Calculated properties

| crystal | symmetry | case | theory | remark | result |
|---|---|---|---|---|---|
| SiGe | P63/mmc | - | PBE+D2 | - | mean Fermi velocity 11.77 10⁵ m/s |
| Ni2Co2GeSi3 | Pm | - | DFT (PBEsol) | - | density of states within about 0.2 eV of the Fermi level 0.381 states/eV per atom |
| ZrHfCaBaO6 | Pmmm | under 6 GPa | DFT (PBEsol) | - | longest distance from Hf to its first shell of neighbours 2.039 Å; change in volume -3.235 % |
| CuPt-ordered GaInAs2 | - | - | PET-MAD-S 1.6 (machine-learned potential) | without LO-TO splitting | highest zone-center phonon frequency 243 cm-1 |